Calculated properties

In2GaAl3N6 (Cm)
functional: GGA-PBE
remark: doubtful
hole mass (harmonic mean over directions): 0.580 m_e

BaFe₂SnO₆ (R3)
functional: GGA-PBEsol
volume: 12.1 Å³ per atom

Li₂CdZnP₂ (R3m), uniaxial strain ε = -3% along [1-100]
functional: GGA-PBE
electron effective mass: 0.11 electron masses

In7AlP7As (Pm), +1.5% biaxial strain in the (001) plane
functional: GGA-PBEsol
volume: 25.6 Å³ per atom

Mo2Nb2CN3 (P3m1)
functional: MACE-MPA-0 (machine-learned potential)
volume: 10.7 Å³ per atom

Sn₂ZnO₃ (Cmm2)
functional: r2SCAN+D3(BJ)
lattice constant a: 5.386 Å
lattice constant b: 16.16 Å
lattice constant c: 4.672 Å
density: 5.729 g/cm³
mean distance to the nearest neighbour: 2.067 Å
shortest distance from Sn to its first shell of neighbours: 2.200 Å

TaWCo6 (P-6m2)
functional: PET-OMat-S (machine-learned potential)
shear modulus (Hill average): 124.1 GPa
Young's modulus (Hill average): 318.1 GPa
elastic constant C11: 423.5 GPa
elastic constant C12: 173.5 GPa
elastic constant C13: 135.8 GPa
elastic constant C33: 446.3 GPa

CdAlTlTe4 (I-4)
functional: DFT-LDA
remark: doubtful
electron effective mass: 0.18 electron masses